First-principles data

Formula  Space group  Case  Method  Bond length d of the most stretched Ge–Ge pair at a tensile strain of 27.5% [Å]  Bond length d of the most stretched Ge–Ge pair at a tensile strain of 30% [Å]
Ge  #227  stretched along [110], otherwise unconstrained  r2SCAN meta-GGA  2.732  2.754